Calculated properties

Q: What does hybrid DFT (HSE06) give for C₂₆H₃₄N₂O₄ (P1)?
A: The calculated band gap is 5.63 eV.

Task: estimate the hybrid DFT (HSE06) result for Ca2InO3F (P4/nmm).
Answer: calculated band gap 3.64 eV

Q: What does hybrid DFT (HSE06) give for Ga₃Ba₂Te₆O₁₆F₅ (P4/mbm)?
A: The calculated band gap is 4.76 eV.

Q: What does GW (G0W0 from HSE06) give for La₃SbN₂ (Pmmn)?
A: The calculated band gap is 0.37 eV.

Q: What does DFT (r2SCAN) give for Zn₅Cu₄La₂ (Fmmm)?
A: The calculated band gap is 0.00 eV.

Task: estimate the DFT (r2SCAN) result for Pd4Zn (Fdd2).
Answer: calculated band gap 0.00 eV

Task: estimate the hybrid DFT (HSE06) result for URh₂Na₃Se₆ (C2/m).
Answer: calculated band gap 0.42 eV

Q: What does hybrid DFT (HSE06) give for tetraarsenic triselenide (R3̄m)?
A: The calculated band gap is 0.00 eV.